Compound  Space group  Case  Theory  Remark  Result
monoclinic HfO2(-111) with hydroxyl coverages of 2.3 OH/nm² (terminal) and 2.3 OH/nm² (bridging)  -  reaction O-H* + O-Hf(NEtMe)3* → (O)2Hf(NEtMe)2* + HNEtMe (later ligand exchange; following O-H* + Hf(NEtMe)4 → O-Hf(NEtMe)3* + HNEtMe; the grafted Hf is bonded to two O of the surface), 1.31 nm² supercell  HSE06-D3(BJ)//r2SCAN+rVV10  not checked against measurements  reaction energy (to the separated products) 1.60 eV; reaction energy (to the separated products, at the best site found) 1.04 eV; reaction energy (to the adsorbed products, before desorption) 0.74 eV; desorption energy of the gaseous product 0.86 eV
GaN  -  vacancy–H complex (V_Ga–H_i), charge -2, Cs symmetry, local vibrational mode: the 3rd highest of 4, a bend or wag of H across its bond to N  RPBE at r2SCAN's lattice  -  harmonic wavenumber 1012 cm-1
diamond cubic Si  Fd-3m  Sb on Si's site next to interstitial Si, charge 0, spin 1/2, about Cs symmetry, nucleus: Si with 4 Si at 2.29 to 2.44 Å, part of the defect, 3.05 Å from the atom with the most spin  r2SCAN on HSE06 geometries  -  net spin on the atom (in its Voronoi cell) 0.062 electrons
amorphous InGaZnO4  -  O atom (neighbours Ga at 1.85 Å (which has 4 O), In at 2.05 Å (5 O), Zn at 2.09 Å (5 O); 2.68 Å from the defect) at an O vacancy (charge +2; the missing O was bonded to 1 In, 1 Ga and 1 Zn; nearest metals Ga at 2.3 Å, In at 2.5 Å, Zn at 2.7 Å, Ga at 2.7 Å and Ga at 3.2 Å), 1 eV line broadening, absolute energy scale set by the measured peak of ZnO  r2SCAN with a full core hole  not checked against measurements; a learned potential made the glass  peak cross-section of the O K-edge absorption (1st of 4 peaks) 0.92 Mb; peak cross-section of the O K-edge absorption (2nd of 4 peaks) 0.87 Mb; peak cross-section of the O K-edge absorption (3rd of 4 peaks) 0.73 Mb; peak cross-section of the O K-edge absorption (4th of 4 peaks) 0.47 Mb